First-principles data

Within HSE06+D3, FeO₄ (No. 15) (external pressure of 1.5 GPa) (remark: doubtful: two programs disagree under rev-vdW-DF2) is found to have a theoretical smallest direct gap of 1.895 eV.
Within PBEsol, LaAg2O4 (I41/a) (+1.5% biaxial strain in the (001) plane) is found to have an energy relative to the unstrained cell of 2.817 meV/atom and a mean in-plane stress, positive in tension of 2.443 GPa.
SmBi2O4Cl (P4/mmm) was studied in HSE06, where its density of states within about 0.2 eV of the Fermi level equals 0.295 states/eV per atom, its spin polarisation near the Fermi level equals 100 % and its largest spin moment on one atom equals 4.978 μB.
Within r2SCAN, BC2V6 (R-3) (-1% biaxial strain in the (0001) plane) is found to have a lattice constant a of 4.968 Å, a lattice constant c of 13.66 Å, a density of 5.811 g/cm³, a mean distance to the nearest neighbour of 2.025 Å, a shortest distance from B to its first shell of neighbours of 2.061 Å and a longest distance from B to its first shell of neighbours of 2.061 Å.
Zr₄VC₃N₂ (No. 166) was studied in PET-OMAD-S (machine-learned potential), where its shear modulus (Hill average) equals 162.0 GPa, its Young's modulus (Hill average) equals 397.7 GPa, its elastic constant C11 equals 443.9 GPa, its elastic constant C12 equals 123.2 GPa, its elastic constant C13 equals 156.9 GPa and its elastic constant C33 equals 425.2 GPa.
Within PBEsol+D3(BJ), ZnSnO₃ (No. 155) is found to have an elastic Debye temperature of 448.6 K.
NbVS2Se2 (P-3m1) was studied in HSE06, where its theoretical band gap equals 0.00 eV.
VSeTe (No. 164) was studied in HSE06+D3(BJ), where its density of states within about 0.4 eV of the Fermi level equals 0.162 states/eV per atom, its spin polarisation near the Fermi level equals 0.37 % and its largest spin moment on one atom equals 1.444 μB.
Within PBEsol, Li₂HgSnS₂Se₂ (No. 42) is found to have a mean electron mass of 0.16 m_e.
Within PET-MAD-S 1.6 (machine-learned potential), TiRuRhAl (No. 216) (ε_biax = +2.4% in the (110) plane) is found to have a volume of 14.4 Å³/atom.
Within PET-MAD-S 1.6 (machine-learned potential), Ag₃Ru₄ (No. 166) (ε_biax = -1% in the (0001) plane) is found to have an energy relative to the unstrained cell of 4.694 meV/atom and a mean in-plane stress, positive in tension of -5.163 GPa.
Within HSE06, Si4CSn3 (Cm) (at 0.5 GPa) is found to have a theoretical band gap of 0.00 eV.